lone Sn ad-atom on Mo(211); r2SCAN+rVV10 (remark: the slab's magnetism may be an artefact); distance to the closest Mo atom at the transition state for the easiest surface hop 2.80 angstrom; height h at the TS of the most favorable hop, above the top atom of the clean surface 1.60 angstrom; Bader charge at the saddle point for the most favorable hop -0.19 e; magnitude of the adatom's Hirshfeld magnetic moment (spin only) at the easiest hop's transition state 0.01 μB